Formula	Space group	Method	Result
CoAlO2(OH)2	Pm	HSE06	calculated band-gap energy 4.51 eV
CaRh4As2	P42/mnm	r²SCAN	V/N 16.2 Å3/atom